First-principles data

1. BeLi₂Br₄ (No. 121): r2SCAN cell volume per atom 26 Å3/atom